When an ultrathin sheet of ZrSnSe₄ is calculated with GGA-PBEsol, the work function is 5.84 eV.
We ran GGA-PBEsol on Ni3SeO6 [R3] (+1% biaxial strain in the (10-10) plane, other dimensions held) (remark: not the ground state) and found that its mean distance to the closest neighbouring atom is 1.920 Å, its shortest bond length from Se to its first coordination sphere is 1.850 Å and its maximum first-shell Se–neighbour separation r_max is 1.949 Å.